{"compound": "Ni2PdZn2", "space_group": "I4/mmm", "method": "DFT (r2SCAN)", "rms electron velocity at the Fermi level [10⁵ m/s]": 5.28}
{"compound": "Li7Pb5", "space_group": "P4/mmm", "method": "DFT (r2SCAN)", "rms electron velocity at the Fermi level [10⁵ m/s]": 11.28, "ω_p,mid/ω_p,min": 2.3}
{"compound": "Mn3GaN", "space_group": "Pm-3m", "method": "DFT (r2SCAN)", "rms electron velocity at the Fermi level [10⁵ m/s]": 4.29}
{"compound": "monoclinic Ac3Cu2Ge4", "space_group": "C2/m, monoclinic", "method": "DFT (r2SCAN)", "rms electron velocity at the Fermi level [10⁵ m/s]": 3.87}
{"compound": "rhombohedral MnFe3Rh4", "space_group": "R-3m, rhombohedral", "method": "DFT (r2SCAN)", "rms electron velocity at the Fermi level [10⁵ m/s]": 4.90, "ω_p²(majority spin) − ω_p²(minority spin) [eV²]": 14.7}
{"compound": "orthorhombic ReGa3", "space_group": "Cmmm, orthorhombic", "method": "DFT (r2SCAN)", "rms electron velocity at the Fermi level [10⁵ m/s]": 1.84}
{"compound": "tetragonal LiMnSe2", "space_group": "I4_1/amd, tetragonal", "method": "DFT (r2SCAN)", "rms electron velocity at the Fermi level [10⁵ m/s]": 7.09, "ω_p²(majority spin) − ω_p²(minority spin) [eV²]": 11.5}
{"compound": "Ni3AgN", "space_group": "Pm-3m", "method": "DFT (r2SCAN)", "rms electron velocity at the Fermi level [10⁵ m/s]": 2.94, "ω_p²(majority spin) − ω_p²(minority spin) [eV²]": 0.3}
{"compound": "rhombohedral PbTa2S4", "space_group": "R-3m, rhombohedral", "method": "DFT (r2SCAN)", "rms electron velocity at the Fermi level [10⁵ m/s]": 4.69, "r2SCAN mean in-plane plasma frequency ω_p,∥ [eV]": 4.79}
{"compound": "cubic Zr3Pb", "space_group": "Pm-3m, cubic", "method": "DFT (r2SCAN)", "rms electron velocity at the Fermi level [10⁵ m/s]": 3.70}
{"compound": "orthorhombic NbMoB4", "space_group": "Immm, orthorhombic", "method": "DFT (r2SCAN)", "rms electron velocity at the Fermi level [10⁵ m/s]": 6.07}
{"compound": "orthorhombic LaCuGe2", "space_group": "Cmcm, orthorhombic", "method": "DFT (r2SCAN)", "rms electron velocity at the Fermi level [10⁵ m/s]": 5.81}
{"compound": "SnP3", "space_group": "R-3m", "method": "DFT (r2SCAN)", "rms electron velocity at the Fermi level [10⁵ m/s]": 7.22}
{"compound": "orthorhombic TaRh2B2", "space_group": "Imm2, orthorhombic", "method": "DFT (r2SCAN)", "rms electron velocity at the Fermi level [10⁵ m/s]": 3.64}
{"compound": "tetragonal Mn3AuZn", "space_group": "I4mm, tetragonal", "method": "DFT (r2SCAN)", "rms electron velocity at the Fermi level [10⁵ m/s]": 5.06}
{"compound": "Nb2CS MAX phase", "space_group": "P6_3/mmc, hexagonal", "method": "DFT (r2SCAN)", "rms electron velocity at the Fermi level [10⁵ m/s]": 5.36, "ω_p,mid/ω_p,min": 1.9}